DFT results

Cs2SnCl2I2 [I4/mmm], (100) plane strained biaxially by +0.8% by r²SCAN => average volume per atom 44 Å3/atom
SrRu2P2 [Fmmm] by HSE06 => calculated electronic band gap 0.0 eV